Computed values

aminated monoclinic HfO2(001), with 3.8 bridging NH2 and 3.8 bridging OH per nm², surface Hf atom (bonded to 5 O and N, and to N of the adsorbate; 1.2 Å below the adsorbate-free surface's top heavy atom) beside reacted Sn(NMe2)4 (turned into C8H25N4Sn (with H from the slab, on Hf and N)), coverage 0.95 per nm²
functional: r2SCAN ΔSCF on r2SCAN+rVV10 geometries
remark: its lab check passed, but had no case like this; the surface is metastable, as it has a lower form; other products may be lower; less sure for a transition metal in a compound
core-level Hf 4f7/2 binding-energy shift (relative to the substrate's own line): -0.05 eV
initial-state part of the Hf 4f7/2 shift (relative to the substrate's own line): -0.04 eV
final-state (screening) part of the Hf 4f7/2 shift (relative to the substrate's own line): -0.01 eV